Relaxed structures from a DFT study of the reaction N-H* + SiMe4 → N-SiMe3* + CH4 (first ligand exchange) on β-Si3N4(0001) with 6.0 NH2 and 6.0 NH per nm²

They can include metastable forms, forms that only their symmetry keeps from distorting, and reference structures, such as a clean host or a free molecule. Many lattices were held, and may come from another functional. Learned potentials proposed many of the starting structures, and made any amorphous part.

A slab (4 C, 57 H, 69 N and 46 Si atoms), relaxed in r2SCAN+rVV10 with the first 60 atoms held:
176
Lattice="13.1581 0 0 -6.5791 11.3953 0 0 0 27.5" pbc="T T F"
H 10.907 0.976 6
H 6.859 1.361 6
H 1.971 1.461 6
H 4.328 4.775 6
H 0.28 5.159 6
H 8.55 5.26 6
H -2.251 8.573 6
H 6.859 8.958 6
H 1.971 9.058 6
H 4.546 1.866 6.36
H -0.657 2.727 6.36
H 9.269 3.005 6.359
H -2.033 5.664 6.36
H 5.922 6.525 6.36
H 2.689 6.803 6.359
H 4.546 9.463 6.36
H -0.657 10.323 6.36
H -3.89 10.602 6.359
N 8.772 0 7.197
Si 10.487 0.212 7.197
Si 7.731 1.379 7.197
Si 1.52 2.207 7.197
N -0.203 2.392 7.197
N 4.609 2.426 7.197
N 8.752 2.779 7.197
N 2.193 3.798 7.197
Si 3.908 4.011 7.197
Si 1.152 5.177 7.197
Si 8.099 6.006 7.197
N -1.97 6.225 7.197
N 6.376 6.191 7.197
N 2.173 6.577 7.197
N -4.386 7.597 7.197
Si -2.672 7.809 7.197
Si 7.731 8.975 7.197
Si 1.52 9.804 7.197
N -0.203 9.989 7.197
N 4.609 10.023 7.197
N -4.406 10.375 7.197
N 4.386 0 8.649
N 10.985 1.02 8.649
N 1.97 1.372 8.649
N 6.783 1.406 8.649
Si 5.059 1.591 8.649
Si -1.152 2.42 8.649
Si 9.251 3.586 8.649
N -2.193 3.799 8.649
N 4.406 4.818 8.649
N 0.203 5.205 8.649
N 8.549 5.171 8.649
Si -1.52 5.389 8.649
Si 5.427 6.218 8.649
Si 2.672 7.384 8.649
N 4.386 7.597 8.649
N -2.173 8.617 8.649
N 1.97 8.969 8.649
N 6.782 9.003 8.649
Si 5.059 9.188 8.649
Si -1.152 10.017 8.649
Si -3.908 11.183 8.649
N 8.773 0 10.133
Si 10.494 0.2 10.102
Si 7.739 1.39 10.1
Si 1.506 2.208 10.101
N -0.219 2.391 10.093
N 4.617 2.413 10.093
N 8.76 2.792 10.094
N 2.193 3.798 10.133
Si 3.914 3.999 10.102
Si 1.159 5.189 10.101
Si 8.085 6.006 10.102
N -1.962 6.211 10.093
N 6.36 6.19 10.094
N 2.181 6.591 10.094
N -4.386 7.597 10.132
Si -2.665 7.797 10.101
Si 7.738 8.987 10.101
Si 1.506 9.804 10.102
N -0.219 9.989 10.094
N 4.618 10.01 10.094
N -4.399 10.389 10.094
N 4.386 -0.001 11.645
N 10.993 1.001 11.557
N 1.951 1.375 11.555
N 6.795 1.421 11.554
Si 5.074 1.586 11.554
Si -1.162 2.408 11.554
Si 9.248 3.601 11.555
N -2.192 3.798 11.644
N 4.413 4.8 11.556
N 0.216 5.22 11.555
N 8.53 5.173 11.555
Si -1.504 5.385 11.554
Si 5.417 6.207 11.556
Si 2.668 7.4 11.556
N 4.386 7.596 11.646
N -2.167 8.599 11.555
N 1.952 8.973 11.556
N 6.794 9.017 11.555
Si 5.074 9.184 11.556
Si -1.163 10.005 11.555
Si -3.912 11.198 11.555
N -0.155 2.428 12.934
N 4.556 2.449 12.935
N 8.76 2.722 12.937
N -2.019 6.249 12.936
N 6.422 6.219 12.938
N 2.177 6.522 12.937
N -0.156 10.022 12.936
N 4.558 10.045 12.938
N -4.402 10.32 12.937
Si 10.479 0.226 13.021
Si 7.726 1.363 13.013
Si 1.538 2.21 13.016
Si 3.898 4.025 13.018
Si 1.146 5.161 13.017
Si 8.116 6.006 13.018
Si -2.683 7.822 13.016
Si 7.724 8.959 13.017
Si 1.538 9.806 13.02
N 8.774 0.001 13.19
N 2.194 3.799 13.181
N -4.387 7.596 13.179
H 4.127 1.816 13.612
H 9.522 2.667 13.615
H -0.489 3.117 13.61
H -2.445 5.616 13.615
H 2.935 6.476 13.62
H 6.087 6.905 13.617
H 4.134 9.412 13.618
H -3.641 10.268 13.616
H -0.495 10.703 13.617
N 10.938 1.132 14.419
N 6.71 1.308 14.414
N 2.099 1.373 14.421
N 4.344 4.922 14.426
N 0.141 5.093 14.421
N 8.682 5.173 14.422
N -2.239 8.725 14.419
N 6.721 8.889 14.422
N 2.094 8.967 14.424
H 1.793 0.417 14.543
H 11.921 1.356 14.505
H 6.031 2.055 14.498
H 5.325 5.138 14.546
H -0.536 5.834 14.544
H 1.778 8.014 14.546
H -1.257 8.928 14.549
H 6.046 9.632 14.547
H 8.378 4.218 14.553
H 10.563 0.781 15.291
H 7.221 1.182 15.278
H 2.023 1.9 15.281
H 3.928 4.587 15.285
H 0.631 4.888 15.282
H 8.619 5.705 15.28
H -2.664 8.412 15.282
H 7.215 8.688 15.282
H 2.019 9.498 15.282
H 8.776 0.173 16.223
H -0.709 10.528 16.178
H -0.07 9.12 17.041
H 6.254 1.978 17.202
C -0.507 10.116 17.172
C 2.295 11.335 17.289
H 2.825 10.379 17.364
H 9.512 0.706 17.74
H -1.471 9.991 17.676
Si 0.62 11.254 18.135
C 6.445 1.574 18.2
H 5.488 1.556 18.73
H 7.099 2.277 18.724
H 1.272 9.605 19.879
C 0.855 10.616 19.88
H -0.096 10.58 20.421
H 1.536 11.254 20.451

A slab (4 C, 57 H, 69 N and 46 Si atoms), relaxed in r2SCAN+rVV10 with the first 60 atoms held:
176
Lattice="13.1581 0 0 -6.5791 11.3953 0 0 0 27.5" pbc="T T F"
H 10.907 0.976 6
H 6.859 1.361 6
H 1.971 1.461 6
H 4.328 4.775 6
H 0.28 5.159 6
H 8.55 5.26 6
H -2.251 8.573 6
H 6.859 8.958 6
H 1.971 9.058 6
H 4.546 1.866 6.36
H -0.657 2.727 6.36
H 9.269 3.005 6.359
H -2.033 5.664 6.36
H 5.922 6.525 6.36
H 2.689 6.803 6.359
H 4.546 9.463 6.36
H -0.657 10.323 6.36
H -3.89 10.602 6.359
N 8.772 0 7.197
Si 10.487 0.212 7.197
Si 7.731 1.379 7.197
Si 1.52 2.207 7.197
N -0.203 2.392 7.197
N 4.609 2.426 7.197
N 8.752 2.779 7.197
N 2.193 3.798 7.197
Si 3.908 4.011 7.197
Si 1.152 5.177 7.197
Si 8.099 6.006 7.197
N -1.97 6.225 7.197
N 6.376 6.191 7.197
N 2.173 6.577 7.197
N -4.386 7.597 7.197
Si -2.672 7.809 7.197
Si 7.731 8.975 7.197
Si 1.52 9.804 7.197
N -0.203 9.989 7.197
N 4.609 10.023 7.197
N -4.406 10.375 7.197
N 4.386 0 8.649
N 10.985 1.02 8.649
N 1.97 1.372 8.649
N 6.783 1.406 8.649
Si 5.059 1.591 8.649
Si -1.152 2.42 8.649
Si 9.251 3.586 8.649
N -2.193 3.799 8.649
N 4.406 4.818 8.649
N 0.203 5.205 8.649
N 8.549 5.171 8.649
Si -1.52 5.389 8.649
Si 5.427 6.218 8.649
Si 2.672 7.384 8.649
N 4.386 7.597 8.649
N -2.173 8.617 8.649
N 1.97 8.969 8.649
N 6.782 9.003 8.649
Si 5.059 9.188 8.649
Si -1.152 10.017 8.649
Si -3.908 11.183 8.649
Si 10.493 0.2 10.101
Si 7.739 1.389 10.103
Si 1.506 2.208 10.101
N -0.218 2.392 10.092
N 4.618 2.413 10.094
N 8.761 2.79 10.093
N 2.193 3.799 10.132
Si 3.915 3.998 10.101
Si 1.159 5.19 10.101
Si 8.086 6.007 10.101
N -1.962 6.212 10.093
N 6.361 6.191 10.094
N 2.182 6.591 10.093
N -4.386 7.598 10.132
Si -2.664 7.798 10.101
Si 7.737 8.988 10.102
Si 1.505 9.801 10.107
N -0.219 9.989 10.094
N 4.616 10.009 10.095
N -4.401 10.389 10.093
N 2.193 11.393 10.136
N 4.383 0.002 11.641
N 10.994 1 11.553
N 1.951 1.375 11.554
N 6.796 1.421 11.557
Si 5.077 1.585 11.554
Si -1.163 2.409 11.553
Si 9.246 3.601 11.555
N -2.193 3.799 11.645
N 4.415 4.798 11.555
N 0.216 5.224 11.556
N 8.531 5.173 11.553
Si -1.506 5.387 11.556
Si 5.419 6.205 11.555
Si 2.671 7.401 11.551
N 4.389 7.597 11.647
N -2.167 8.601 11.553
N 1.943 8.969 11.569
N 6.793 9.02 11.557
Si 5.073 9.186 11.557
Si -1.165 10.009 11.554
Si -3.914 11.198 11.554
N -0.15 2.437 12.928
N 4.566 2.447 12.939
N 8.755 2.725 12.937
N 6.423 6.218 12.938
N -2.02 6.252 12.936
N 2.206 6.5 12.933
N -0.164 10.042 12.934
N 4.552 10.048 12.94
N -4.405 10.322 12.937
Si 10.475 0.234 13.02
Si 7.723 1.365 13.022
Si 1.541 2.208 13.016
Si 3.904 4.018 13.016
Si 1.148 5.153 13.014
Si 8.119 6.006 13.016
Si -2.685 7.825 13.015
Si 7.723 8.961 13.017
Si 1.527 9.814 13.038
N 8.773 0.003 13.196
N 2.199 3.795 13.182
N 8.769 7.597 13.178
H 4.146 1.814 13.621
H 9.519 2.671 13.613
H -0.487 3.123 13.605
H -2.445 5.62 13.617
H 3.001 6.384 13.569
H 6.087 6.903 13.616
H 4.138 9.413 13.623
H -3.642 10.269 13.615
H -0.509 10.722 13.612
H 1.882 7.901 14.149
N 10.943 1.167 14.391
N 6.722 1.295 14.429
N 2.098 1.374 14.423
N 4.343 4.93 14.416
N 0.145 5.099 14.418
N 8.691 5.176 14.418
N -2.244 8.737 14.41
N 1.988 8.89 14.412
N 6.717 8.895 14.426
H 11.925 1.397 14.471
H -0.529 5.844 14.541
H -1.265 8.958 14.53
H 6.059 9.654 14.546
H 1.788 0.42 14.554
H 6.057 2.043 14.573
H 8.383 4.221 14.552
H 5.325 5.13 14.555
H 10.558 0.863 15.273
H 7.213 1.062 15.282
H 2.037 1.907 15.28
H 3.897 4.641 15.277
H 0.631 4.887 15.279
H 8.617 5.711 15.274
H -2.66 8.425 15.278
H 7.224 8.711 15.283
Si 1.938 9.057 16.125
H 6.267 6.618 16.234
H 9.075 0.071 16.386
H 3.695 7.338 16.435
H -0.313 10.121 16.381
H 3.97 10.474 16.394
H 2.087 6.615 16.503
H -0.405 8.372 16.626
C 2.929 10.522 16.73
C 2.679 7.484 16.816
C 0.207 9.26 16.817
H 7.088 5.334 17.162
C 6.406 6.182 17.224
H 5.442 5.845 17.605
H 2.932 10.544 17.825
H 6.816 6.933 17.9
H 2.716 7.489 17.909
H 0.24 9.409 17.902

A slab (4 C, 57 H, 69 N and 46 Si atoms), relaxed in r2SCAN+rVV10 with the first 60 atoms held:
176
Lattice="13.1581 0 0 -6.5791 11.3953 0 0 0 27.5" pbc="T T F"
H 10.907 0.976 6
H 6.859 1.361 6
H 1.971 1.461 6
H 4.328 4.775 6
H 0.28 5.159 6
H 8.55 5.26 6
H -2.251 8.573 6
H 6.859 8.958 6
H 1.971 9.058 6
H 4.546 1.866 6.36
H -0.657 2.727 6.36
H 9.269 3.005 6.359
H -2.033 5.664 6.36
H 5.922 6.525 6.36
H 2.689 6.803 6.359
H 4.546 9.463 6.36
H -0.657 10.323 6.36
H -3.89 10.602 6.359
N 8.772 0 7.197
Si 10.487 0.212 7.197
Si 7.731 1.379 7.197
Si 1.52 2.207 7.197
N -0.203 2.392 7.197
N 4.609 2.426 7.197
N 8.752 2.779 7.197
N 2.193 3.798 7.197
Si 3.908 4.011 7.197
Si 1.152 5.177 7.197
Si 8.099 6.006 7.197
N -1.97 6.225 7.197
N 6.376 6.191 7.197
N 2.173 6.577 7.197
N -4.386 7.597 7.197
Si -2.672 7.809 7.197
Si 7.731 8.975 7.197
Si 1.52 9.804 7.197
N -0.203 9.989 7.197
N 4.609 10.023 7.197
N -4.406 10.375 7.197
N 4.386 0 8.649
N 10.985 1.02 8.649
N 1.97 1.372 8.649
N 6.783 1.406 8.649
Si 5.059 1.591 8.649
Si -1.152 2.42 8.649
Si 9.251 3.586 8.649
N -2.193 3.799 8.649
N 4.406 4.818 8.649
N 0.203 5.205 8.649
N 8.549 5.171 8.649
Si -1.52 5.389 8.649
Si 5.427 6.218 8.649
Si 2.672 7.384 8.649
N 4.386 7.597 8.649
N -2.173 8.617 8.649
N 1.97 8.969 8.649
N 6.782 9.003 8.649
Si 5.059 9.188 8.649
Si -1.152 10.017 8.649
Si -3.908 11.183 8.649
N 8.773 0 10.132
Si 10.494 0.2 10.102
Si 7.739 1.39 10.101
Si 1.505 2.208 10.102
N -0.219 2.391 10.095
N 4.618 2.413 10.094
N 8.76 2.792 10.095
N 2.193 3.798 10.131
Si 3.914 3.998 10.1
Si 1.159 5.189 10.102
Si 8.086 6.006 10.102
N -1.962 6.211 10.094
N 6.361 6.19 10.093
N 2.181 6.59 10.093
N -4.386 7.597 10.132
Si -2.665 7.797 10.102
Si 7.738 8.988 10.101
Si 1.506 9.805 10.1
N -0.219 9.989 10.093
N 4.618 10.01 10.094
N -4.399 10.39 10.094
N 4.386 0 11.643
N 10.993 1.001 11.558
N 1.951 1.376 11.556
N 6.796 1.42 11.555
Si 5.076 1.586 11.554
Si -1.163 2.408 11.557
Si 9.246 3.602 11.557
N -2.193 3.798 11.647
N 4.414 4.799 11.553
N 0.215 5.219 11.557
N 8.53 5.174 11.557
Si -1.505 5.385 11.556
Si 5.416 6.207 11.553
Si 2.667 7.4 11.553
N 4.386 7.597 11.645
N -2.167 8.599 11.556
N 1.95 8.972 11.554
N 6.795 9.02 11.555
Si 5.075 9.184 11.554
Si -1.164 10.005 11.554
Si -3.912 11.2 11.555
N -0.157 2.423 12.939
N 4.561 2.447 12.935
N 8.756 2.724 12.938
N -2.021 6.249 12.938
N 6.422 6.226 12.934
N 2.181 6.52 12.935
N -0.16 10.021 12.936
N 4.557 10.045 12.936
N -4.402 10.324 12.938
Si 10.476 0.225 13.02
Si 7.724 1.363 13.018
Si 1.537 2.21 13.019
Si 3.899 4.02 13.013
Si 1.146 5.161 13.018
Si 8.116 6.009 13.019
Si -2.682 7.823 13.018
Si 7.726 8.963 13.016
Si 1.534 9.808 13.014
N 8.772 -0.001 13.181
N 2.195 3.799 13.18
N -4.387 7.599 13.182
H 4.139 1.814 13.616
H 9.514 2.675 13.621
H -0.494 3.104 13.622
H -2.442 5.616 13.62
H 2.95 6.464 13.604
H 6.084 6.914 13.609
H 4.128 9.408 13.61
H -3.642 10.276 13.619
H -0.496 10.705 13.615
N 10.918 1.122 14.429
N 6.723 1.291 14.425
N 2.101 1.382 14.427
N 4.356 4.921 14.414
N 0.146 5.097 14.426
N 8.67 5.177 14.429
N -2.239 8.725 14.424
N 6.719 8.903 14.421
N 2.087 8.964 14.416
H 11.9 1.337 14.55
H 8.363 4.22 14.548
H 5.343 5.113 14.53
H -0.53 5.842 14.539
H 1.759 8.014 14.531
H -1.258 8.937 14.548
H 6.059 9.661 14.537
H 1.789 0.43 14.566
H 6.053 2.037 14.558
H 10.508 0.776 15.287
H 7.222 1.081 15.28
H 2.036 1.924 15.28
H 3.941 4.595 15.278
H 0.656 4.933 15.285
H 8.568 5.704 15.287
H -2.658 8.39 15.282
H 7.216 8.713 15.282
H 2.009 9.487 15.279
H 2.826 6.615 15.948
H 5.918 6.794 16.059
H 4.28 9.382 16.131
C 2.763 6.647 17.039
C 5.825 6.675 17.143
C 4.276 9.308 17.222
H 1.833 7.157 17.313
H 2.692 5.615 17.401
H 5.83 5.604 17.37
H 6.714 7.115 17.608
H 3.393 9.84 17.593
H 5.159 9.833 17.602
Si 4.263 7.511 17.755
C 4.193 7.415 19.624
H 4.196 6.376 19.969
H 3.286 7.888 20.012
H 5.05 7.917 20.083

A slab (4 C, 57 H, 69 N and 46 Si atoms), relaxed in r2SCAN+rVV10 with the first 60 atoms held:
176
Lattice="13.1581 0 0 -6.5791 11.3953 0 0 0 27.5" pbc="T T F"
H 10.907 0.976 6
H 6.859 1.361 6
H 1.971 1.461 6
H 4.328 4.775 6
H 0.28 5.159 6
H 8.55 5.26 6
H -2.251 8.573 6
H 6.859 8.958 6
H 1.971 9.058 6
H 4.546 1.866 6.36
H -0.657 2.727 6.36
H 9.269 3.005 6.359
H -2.033 5.664 6.36
H 5.922 6.525 6.36
H 2.689 6.803 6.359
H 4.546 9.463 6.36
H -0.657 10.323 6.36
H -3.89 10.602 6.359
N 8.772 0 7.197
Si 10.487 0.212 7.197
Si 7.731 1.379 7.197
Si 1.52 2.207 7.197
N -0.203 2.392 7.197
N 4.609 2.426 7.197
N 8.752 2.779 7.197
N 2.193 3.798 7.197
Si 3.908 4.011 7.197
Si 1.152 5.177 7.197
Si 8.099 6.006 7.197
N -1.97 6.225 7.197
N 6.376 6.191 7.197
N 2.173 6.577 7.197
N -4.386 7.597 7.197
Si -2.672 7.809 7.197
Si 7.731 8.975 7.197
Si 1.52 9.804 7.197
N -0.203 9.989 7.197
N 4.609 10.023 7.197
N -4.406 10.375 7.197
N 4.386 0 8.649
N 10.985 1.02 8.649
N 1.97 1.372 8.649
N 6.783 1.406 8.649
Si 5.059 1.591 8.649
Si -1.152 2.42 8.649
Si 9.251 3.586 8.649
N -2.193 3.799 8.649
N 4.406 4.818 8.649
N 0.203 5.205 8.649
N 8.549 5.171 8.649
Si -1.52 5.389 8.649
Si 5.427 6.218 8.649
Si 2.672 7.384 8.649
N 4.386 7.597 8.649
N -2.173 8.617 8.649
N 1.97 8.969 8.649
N 6.782 9.003 8.649
Si 5.059 9.188 8.649
Si -1.152 10.017 8.649
Si -3.908 11.183 8.649
N 8.773 -0.001 10.135
Si 10.494 0.2 10.101
Si 7.738 1.389 10.102
Si 1.506 2.207 10.102
N -0.218 2.391 10.093
N 4.618 2.413 10.095
N 8.76 2.791 10.093
N 2.194 3.798 10.132
Si 3.915 3.998 10.102
Si 1.16 5.188 10.101
Si 8.085 6.007 10.101
N -1.962 6.212 10.094
N 6.36 6.191 10.094
N 2.181 6.59 10.093
N -4.386 7.597 10.133
Si -2.665 7.797 10.101
Si 7.738 8.988 10.101
Si 1.506 9.804 10.101
N -0.219 9.989 10.094
N 4.618 10.009 10.095
N -4.399 10.389 10.094
N 4.385 0.001 11.646
N 10.993 1.001 11.554
N 1.952 1.375 11.555
N 6.795 1.418 11.557
Si 5.076 1.587 11.557
Si -1.163 2.409 11.553
Si 9.246 3.601 11.555
N -2.194 3.798 11.646
N 4.413 4.8 11.556
N 0.216 5.218 11.554
N 8.532 5.174 11.554
Si -1.504 5.385 11.554
Si 5.417 6.206 11.556
Si 2.668 7.399 11.554
N 4.387 7.597 11.649
N -2.166 8.6 11.555
N 1.951 8.972 11.555
N 6.794 9.018 11.556
Si 5.074 9.185 11.557
Si -1.163 10.007 11.555
Si -3.912 11.197 11.556
N -0.153 2.431 12.932
N 4.564 2.452 12.94
N 8.753 2.724 12.936
N -2.015 6.25 12.937
N 6.424 6.219 12.937
N 2.18 6.516 12.934
N -0.159 10.023 12.936
N 4.555 10.049 12.94
N -4.403 10.319 12.938
Si 10.475 0.231 13.018
Si 7.723 1.363 13.022
Si 1.539 2.209 13.017
Si 3.9 4.025 13.019
Si 1.146 5.157 13.014
Si 8.119 6.006 13.017
Si -2.679 7.823 13.017
Si 7.726 8.956 13.016
Si 1.534 9.806 13.017
N 2.196 3.797 13.182
N -4.383 7.595 13.18
N 2.193 11.394 13.191
H 4.144 1.818 13.622
H 9.516 2.672 13.613
H -0.484 3.126 13.603
H -2.442 5.616 13.615
H 2.946 6.456 13.608
H 6.091 6.904 13.617
H 4.111 9.415 13.607
H -3.643 10.272 13.619
H -0.496 10.708 13.615
N 10.929 1.16 14.398
N 6.726 1.291 14.431
N 2.093 1.373 14.425
N 4.338 4.935 14.422
N 0.14 5.085 14.417
N 8.684 5.173 14.421
N -2.239 8.726 14.423
N 2.087 8.948 14.41
N 6.712 8.881 14.412
H 1.78 0.419 14.549
H 11.907 1.403 14.492
H -0.533 5.828 14.55
H 1.797 7.981 14.486
H 6.02 9.612 14.51
H 6.057 2.036 14.571
H 8.376 4.219 14.555
H 5.317 5.151 14.553
H -1.258 8.94 14.551
H 10.525 0.88 15.28
H 7.22 1.065 15.285
H 2.016 1.902 15.283
H 3.905 4.624 15.281
H 0.626 4.861 15.275
H 8.627 5.707 15.278
H -2.665 8.401 15.281
H 7.194 8.709 15.285
H 1.968 9.436 15.288
H 4.29 8.382 16.065
H 5.921 11.102 16.224
H 2.679 11.077 16.257
C 4.291 8.378 17.159
C 2.794 11.049 17.345
C 5.872 11.007 17.313
H 3.395 7.839 17.487
H 5.16 7.798 17.489
H 6.775 10.481 17.641
H 12.491 0.623 17.733
H 9.398 0.689 17.702
H 1.891 10.584 17.757
Si 4.33 10.103 17.876
C 4.345 10.006 19.746
H 3.457 9.493 20.129
H 5.222 9.459 20.106
H 4.371 11.003 20.196

A slab (4 C, 57 H, 69 N and 46 Si atoms), relaxed in r2SCAN+rVV10 with the first 60 atoms held:
176
Lattice="13.1581 0 0 -6.5791 11.3953 0 0 0 27.5" pbc="T T F"
H 10.907 0.976 6
H 6.859 1.361 6
H 1.971 1.461 6
H 4.328 4.775 6
H 0.28 5.159 6
H 8.55 5.26 6
H -2.251 8.573 6
H 6.859 8.958 6
H 1.971 9.058 6
H 4.546 1.866 6.36
H -0.657 2.727 6.36
H 9.269 3.005 6.359
H -2.033 5.664 6.36
H 5.922 6.525 6.36
H 2.689 6.803 6.359
H 4.546 9.463 6.36
H -0.657 10.323 6.36
H -3.89 10.602 6.359
N 8.772 0 7.197
Si 10.487 0.212 7.197
Si 7.731 1.379 7.197
Si 1.52 2.207 7.197
N -0.203 2.392 7.197
N 4.609 2.426 7.197
N 8.752 2.779 7.197
N 2.193 3.798 7.197
Si 3.908 4.011 7.197
Si 1.152 5.177 7.197
Si 8.099 6.006 7.197
N -1.97 6.225 7.197
N 6.376 6.191 7.197
N 2.173 6.577 7.197
N -4.386 7.597 7.197
Si -2.672 7.809 7.197
Si 7.731 8.975 7.197
Si 1.52 9.804 7.197
N -0.203 9.989 7.197
N 4.609 10.023 7.197
N -4.406 10.375 7.197
N 4.386 0 8.649
N 10.985 1.02 8.649
N 1.97 1.372 8.649
N 6.783 1.406 8.649
Si 5.059 1.591 8.649
Si -1.152 2.42 8.649
Si 9.251 3.586 8.649
N -2.193 3.799 8.649
N 4.406 4.818 8.649
N 0.203 5.205 8.649
N 8.549 5.171 8.649
Si -1.52 5.389 8.649
Si 5.427 6.218 8.649
Si 2.672 7.384 8.649
N 4.386 7.597 8.649
N -2.173 8.617 8.649
N 1.97 8.969 8.649
N 6.782 9.003 8.649
Si 5.059 9.188 8.649
Si -1.152 10.017 8.649
Si -3.908 11.183 8.649
N 8.772 0 10.135
Si 10.493 0.2 10.102
Si 7.738 1.39 10.102
Si 1.505 2.207 10.101
N -0.219 2.391 10.094
N 4.617 2.413 10.093
N 8.76 2.792 10.094
N 2.193 3.798 10.132
Si 3.914 3.998 10.101
Si 1.159 5.189 10.101
Si 8.085 6.006 10.101
N -1.962 6.212 10.094
N 6.361 6.19 10.094
N 2.181 6.59 10.094
N -4.386 7.597 10.133
Si -2.664 7.797 10.102
Si 7.738 8.987 10.101
Si 1.506 9.805 10.101
N -0.219 9.989 10.094
N 4.618 10.01 10.094
N -4.399 10.389 10.094
N 4.386 0.001 11.644
N 10.991 1.001 11.556
N 1.95 1.375 11.555
N 6.795 1.422 11.557
Si 5.075 1.587 11.554
Si -1.164 2.408 11.555
Si 9.247 3.601 11.555
N -2.193 3.798 11.645
N 4.412 4.801 11.555
N 0.215 5.219 11.555
N 8.531 5.173 11.555
Si -1.504 5.385 11.555
Si 5.417 6.207 11.555
Si 2.668 7.399 11.554
N 4.387 7.597 11.646
N -2.165 8.599 11.556
N 1.952 8.972 11.555
N 6.795 9.018 11.555
Si 5.076 9.184 11.556
Si -1.163 10.006 11.555
Si -3.912 11.198 11.555
N -0.157 2.424 12.936
N 4.552 2.45 12.933
N 8.76 2.722 12.937
N -2.017 6.249 12.937
N 6.423 6.22 12.937
N 2.18 6.519 12.935
N -0.159 10.024 12.937
N 4.557 10.047 12.937
N -4.401 10.321 12.936
Si 10.476 0.227 13.02
Si 7.722 1.365 13.021
Si 1.536 2.21 13.017
Si 3.896 4.025 13.016
Si 1.144 5.161 13.017
Si 8.117 6.007 13.017
Si -2.68 7.823 13.017
Si 7.727 8.959 13.016
Si 1.535 9.807 13.015
N 8.771 0.001 13.192
N 2.192 3.799 13.182
N -4.384 7.596 13.18
H 4.123 1.816 13.609
H 9.52 2.671 13.616
H -0.494 3.108 13.616
H -2.443 5.615 13.616
H 2.943 6.464 13.612
H 6.087 6.905 13.616
H 4.136 9.412 13.616
H -3.641 10.271 13.617
H -0.492 10.712 13.615
N 10.926 1.133 14.42
N 6.707 1.311 14.417
N 2.098 1.375 14.422
N 4.34 4.928 14.421
N 0.142 5.095 14.423
N 8.679 5.173 14.423
N -2.239 8.726 14.423
N 6.722 8.891 14.419
N 2.088 8.955 14.416
H 1.792 0.419 14.548
H 11.909 1.343 14.533
H 6.019 2.048 14.501
H 5.322 5.137 14.544
H -0.534 5.836 14.548
H 1.781 7.994 14.502
H -1.259 8.943 14.547
H 6.057 9.641 14.548
H 8.373 4.217 14.55
H 10.515 0.8 15.282
H 7.194 1.16 15.291
H 2.03 1.906 15.281
H 3.921 4.597 15.28
H 0.638 4.894 15.282
H 8.608 5.704 15.281
H -2.66 8.397 15.282
H 7.208 8.682 15.281
H 1.945 9.462 15.279
H 4.402 9.384 16.122
H 2.05 11.335 16.179
H 5.306 10.659 16.955
C 4.678 9.775 17.107
C 8.766 0.148 17.246
H 1.789 8.259 17.213
H 9.292 1.105 17.325
H 5.289 9.013 17.602
H 7.774 0.28 17.689
Si 3.141 10.166 18.097
C 2.071 8.632 18.202
H 2.604 7.824 18.713
H 1.15 8.825 18.761
H 10.809 0.214 19.807
C 3.602 10.714 19.827
H 4.159 9.932 20.353
H 2.715 10.944 20.425
